DFT results

| crystal | space group | method | remark | energy of mixing ΔE_mix (reference states: LaAuGe and YAuGe, both in space group P63/mmc) [meV atom⁻¹] |
|---|---|---|---|---|
| LaYAu₂Ge₂ | #44 | PET-OMAD-S (machine-learned potential) | doubtful: the cell and its end members may not have kept one structure | 11.02 |